DFT results

Crystal; Space group; Method; Remark; Energy relative to the P4/mmm order [meV/atom]
ordered Cd0.5Hg0.5Se; Imma; HSE06 hybrid DFT; doubtful: it includes the strain energy of another functional's geometry; -9.031